Simulation summary

At the r2SCAN on r2SCAN+rVV10 geometries level, a surface O atom (bonded to Si, and to Ta of the adsorbate; 0.4 Å below the adsorbate-free surface's top heavy atom) beside reacted Ta(NMe2)5 (turned into C10H31N5Ta (with H from the slab, on O)) on OH-terminated amorphous SiO2 (4.1 OH nm⁻²) (coverage = 0.69/nm2) (remark: one small patch, and a learned potential made the glass; the surface is metastable, as it has a lower form; other products may be lower) shows an O Bader charge (ground state) of -1.48 e and a Bader charge of O with the core hole (hole charge included) of -0.85 e.